Calculated properties

double perovskite Ca$_{2}$CoTeO$_{6}$, (010) surface, 5.6 Å thick by DFT-PBEsol → largest local magnetic moment (spin contribution) 0.729 μB
LiFeO3 (P1) by r²SCAN+rVV10 (remark: not the ground state) → largest local magnetic moment (spin contribution) 2.346 μB
orthorhombic Mg$_{4}$Sc$_{4}$CoNi (Cmmm, no. 65) by DFT-PBEsol (remark: doubtful) → largest local magnetic moment (spin contribution) 0.241 μB
cubic Ba$_{6}$Sr$_{2}$Pd (Fm$\bar{3}$m, no. 225), neutral Sr vacancy defect (Vac$_\text{Sr}$), 36 atoms per supercell by DFT-HSE06 → largest local magnetic moment (spin contribution) 0.036 μB